TiHfO$_{4}$ (Pnc2, no. 30); GGA-PBEsol; D$_{calc}$ 7.222 g/cm^3; average distance from each atom to its closest neighbor 1.910 Å; unit cell dimension a 5.009 Å; cell length b 4.742 Å; lattice constant c 5.621 Å; avg. NN distance at the Ti site (6 neighbors) 1.993 Å [experiment: TiHfO4 (Pbcn): density 7.21 g/cm³]